{"formula": "bare tungsten(110)", "case": "reaction [C2H6N]* + WF6 → F* + [C2H6N]WF5 at a full inhibitor layer of bis(dimethylamino)dimethylsilane (bound by SiMe2(NMe2)2 → SiC4H12N* + C2H6N*; 1.3 per nm²), 1.48 nm² periodic slab model", "xc": "r2SCAN+rVV10", "remark": "an unconfirmed saddle; other bonds change too", "shorter forming-or-breaking W-N distance at the TS [angstrom]": 2.21, "longer reacting W–N bond distance at the saddle point [angstrom]": 3.07, "shorter forming-or-breaking W-F distance at the TS [angstrom]": 2.01, "longer reacting W–F bond distance at the saddle point [angstrom]": 3.66}